Computed values

Y₂FeCoO₆ (P2₁/c) by PBE+U -> magnetic moment per atom 0.50 μ_B/atom
ZrPtS4 (P2/m), -4.5% uniaxial strain along [010], other dimensions held by GW (G0W0 from PBE) -> calculated bandgap 1.02 eV
ordered Sn₀.₂₅Ge₀.₃₇₅Si₀.₃₇₅ (P3m1) by LAK (remark: doubtful: the gap is so narrow that the bands may be crossed or inverted) -> calculated direct band gap 0.065 eV
In6P3As2Sb (P-4m2), at 2 GPa by DFT (PBEsol) -> atomic volume 26.7 A^3/atom
ordered MoS₀.₅Se₁.₅, atomically thin sheet, ε_biax = +1.5% in plane by Stillinger-Weber (force field) -> strain-induced change in total energy 5.456 meV atom⁻¹, mean in-plane 2D stress (positive = tensile) 1.829 N/m
Hf4CN3 (Cmmm), -1.5% uniaxial strain along [010] by DFT (PBEsol) -> unit cell dimension a 6.413 Å, length of lattice vector b 8.903 Å, unit-cell edge length c 3.203 Å, ρ_calc 13.95 g/cm^3, mean nearest-neighbour distance 2.223 Å, shortest N–neighbor distance in the first coordination shell 2.226 Å
CuAlAsBr (I2₁2₁2₁), biaxially strained by -1.6% in the (001) plane by DFT (PBE) -> strain-induced change in total energy 3.364 meV atom⁻¹, mean biaxial stress (tension positive) -1.278 GPa
Ba₂SrTi₃O₉ (Cm), +1% biaxial (001) strain at constant perpendicular cell length by r2SCAN meta-GGA (remark: doubtful) -> hole effective mass (harmonic mean over directions) 1.297 m₀
ordered HgSe₀.₅Te₀.₅ (P3m1), uniaxial [11-20] strain of +3% by rev-vdW-DF2 -> strain-induced change in total energy 2.030 meV atom⁻¹, uniaxial stress (+ tensile, − compressive) 0.663 GPa
ordered Sn₀.₂₅Si₀.₇₅O₂ (C2/m), [100], [010] shear strain component = +4.5% by DFT (PBE) -> hole effective mass (harmonic mean over directions) 1.383 m₀, strain-induced change in total energy 9.586 meV atom⁻¹, τ 7.530 GPa
BaSrZr2O6 (Pmm2) by DFT (PBEsol) -> effective mass of electrons 0.57 m₀
InAlO₃ (Imma), biaxially strained by -2% in the (010) plane by PBE+D3(BJ) -> calculated direct band gap 2.008 eV
calcium lanthanum sulphide (I-42d), biaxially strained by -2% in the (001) plane by DFT (PBEsol) -> ε⊥ (normal to the (001) plane) 1.390 %
W₅Mo₂C₇ (Cm) by vdW-DF-cx (remark: doubtful: it includes the strain energy of another functional's geometry) -> formation energy -0.25 eV atom⁻¹
SbBPAs (R3m) by PBE+D3 -> total density of states (TDOS) at EF 0.191 states/eV per atom, Fermi velocity averaged over the Fermi surface 6.252 10⁵ m/s
Ca4BiI5 (I4/mmm) by PBE+D3(BJ) -> hole effective mass (harmonic mean over directions) 0.519 m₀